DFT results

formula  space group  theory  magnetization M [μ_B/atom]
CrUO6 (chromium uranium oxide)  No. 82  r2SCAN+U  0.0
BiOCl  P4/ncc  r2SCAN+rVV10  0.0